1. vacuum-separated HfO₂ (1̄01) slab containing 8 cation layers and constructed from the monoclinic structure (space group P21/c), with 3 NH3 taken up on each face per 35 Å² cell: r²SCAN+rVV10 (remark: not checked against measurements) average M–NH₂ bond length for surface NH₂ coordinated to 2 cations 2.29 Å, Bader group charge averaged over surface NH₂ species with 2-fold cation coordination -0.64 e, average Bader charge q of non-cation-bound NH₃ at the surface 0.01 e, average bond length of surface NH₃ bonded to 1 metal atom 2.35 Å, mean net Bader charge of NH₃ attached to 1 cation at the surface 0.06 e, ⟨dM–O⟩ for surface μ_3-O 2.09 Å